| formula | symmetry | system | theory | E_surf [J m⁻²] |
|---|---|---|---|---|
| InN | F-43m | (110) facet, 10.6 Å thick film | r²SCAN | 1.53 |